At the DFT-PBE level, La4TeS3O4 (space group Cm) (-0.5% biaxial strain in the (100) plane) shows a calculated energy gap of 0.78 eV.

At the DFT-PBEsol level, GeTeSe4 (space group Cmmm) (at 6 GPa) shows a calculated energy gap of 0.00 eV.

At the GW (G0W0@PBE) level, half-Heusler SnPdHf shows a calculated energy gap of 0.70 eV.

According to r2SCAN+SOC, Ag8YCs (space group C2/m) has a calculated energy gap of 0.00 eV.